Computed values

tetragonal lanthanum orthoniobate, Ga-for-Nb substitution, 1-in-8 replacement by MACE-MPA-0 (machine-learned potential) => substitutional energy 5.62 eV
Nb6CN5 (P-6m2), Bi substituting for Nb (site 1 of 3), 1 in 24 by PET-OMat-S (machine-learned potential) => substitutional energy 6.10 eV
Ge2Bi2Te5 (R3m), Sb-for-Bi substitution (site 2 of 2), 1-in-8 replacement by LDA => substitutional energy 0.17 eV
Ca4IrO6 (R-3c), Sr substituting for Ca (8-fold site), 1 in 16 by PBEsol => substitutional energy 0.21 eV
AgCuNiSn (Ama2), Au-for-Cu substitution, 1-in-8 replacement by r2SCAN+SOC (remark: doubtful: it includes the strain energy of another functional's geometry) => substitutional energy 0.05 eV
In4SSe2Te3 (Cm), Br substituting for Te (site 1 of 3), 1 in 9 by PET-OMat-S (machine-learned potential) (remark: doubtful: it includes the strain energy of another functional's geometry) => substitutional energy -1.05 eV
MgTiPd (P4/nmm), Nb-for-Ti substitution, 1-in-8 replacement by r2SCAN => substitutional energy 0.36 eV
NbRu2Al (Fm-3m), Ag substituting for Al, 1 in 8 by TM (remark: doubtful: it includes the strain energy of another functional's geometry) => substitutional energy 3.30 eV
Mg7YZn5 (C2), Ga-for-Zn substitution (12-fold site), 1-in-10 replacement by PBEsol (remark: doubtful) => substitutional energy -0.16 eV
ordered SnS1.8Se0.2 (P3m1), Ge-for-Sn substitution (site 5 of 5), 1-in-15 replacement by rVV10 => substitutional energy 0.82 eV
Mo3VS3Se5 (P3m1), Te substituting for Se (site 4 of 5), 1 in 15 by LDA (remark: doubtful: it includes the strain energy of another functional's geometry) => substitutional energy 0.89 eV
Ti6CSb (R-3), Pb substituting for Sb, 1 in 4 by r2SCAN+SOC (remark: doubtful: it includes the strain energy of another functional's geometry) => substitutional energy 1.15 eV
ScAg3Zn2 (P63/mmc), W substituting for Sc, 1 in 6 by PET-MAD-S 1.6 (machine-learned potential) => substitutional energy 3.64 eV
ordered Ge0.5Si2.5C (P3m1), P-for-C substitution (next to 4 Si), 1-in-8 replacement by HSE06 (remark: doubtful: it includes the strain energy of another functional's geometry) => substitutional energy -0.72 eV
LiScPdSn (F-43m), Tl-for-Sn substitution, 1-in-8 replacement by HSE06 (remark: doubtful: it includes the strain energy of another functional's geometry) => substitutional energy 1.18 eV
Ag2Sn3Se8 (C2/m), Al-for-Sn substitution (site 2 of 2), 1-in-6 replacement by PET-OMAD-S (machine-learned potential) => substitutional energy -0.87 eV
WPt4 (C2/m), Cu-for-Pt substitution, 1-in-24 replacement by HSE06 (remark: doubtful: it includes the strain energy of another functional's geometry) => substitutional energy 0.00 eV
TaMo3 (P4/mmm), W-for-Mo substitution (site 1 of 4), 1-in-24 replacement by PET-OMat-S (machine-learned potential) => substitutional energy 0.19 eV
Y4PtAu3 (Pmm2), Cu substituting for Au (site 1 of 3), 1 in 12 by PBEsol => substitutional energy 1.23 eV
IrCuAl2 (Cmme), Sn-for-Al substitution (12-fold site), 1-in-24 replacement by PBEsol => substitutional energy 2.32 eV
ordered Sn0.2Si0.8 (C2/c), P-for-Si substitution (site 2 of 4), 1-in-24 replacement by PBEsol (remark: doubtful) => substitutional energy 0.00 eV
NiGaF6 (R-3), Zn-for-Ga substitution, 1-in-4 replacement by vdW-DF2 (remark: doubtful: it includes the strain energy of another functional's geometry) => substitutional energy 2.05 eV
2H-tungsten(IV) telluride (P6_3/mmc), Cl-for-Te substitution, 1-in-16 replacement by TM (remark: doubtful: it includes the strain energy of another functional's geometry) => substitutional energy 0.07 eV
zirconium pyrovanadate (ZrV2O7) (Pa-3), H-for-O substitution (next to 1 V), 1-in-28 replacement by PBEsol => substitutional energy 4.15 eV